First-principles data

[rev-vdW-DF2 with HSE06 band edges] hafnon (hafnium silicate), Sb substituting for Si, using elemental reference phases for the atomic chemical potentials (remark: not converged with the cell's size; not checked against measurements): formation energy with Fermi level in mid gap = 7.92 eV, most stable charge with Fermi level in mid gap = 0.00 e
[HSE06] A-type lanthana, Ni at an interstitial site (remark: a lower state may be missing; less sure for a partly filled d or f shell; r2SCAN misplaces the host's 4f levels; a charge may not be stable; the carriers may be the host's own; the host's gap may be too narrow; this method missed its lab check): transition level above valence band (+4/+3) = 0.20 eV, transition level below conduction band (+4/+3) = 5.07 eV